Computed values

crystal & system & theory & remark & quadrupole coupling C_Q of ⁶⁷Zn [MHz] \\
\hline
amorphous InGaZnO4 of low density (4.75 g/cm³) & Zn atom (bonded to 4 O at 1.87 to 2.42 Å), defect-free, quenched sample 7 & HSE06 on r2SCAN geometries & such values missed their lab check; a learned potential made the glass & 48.1 \\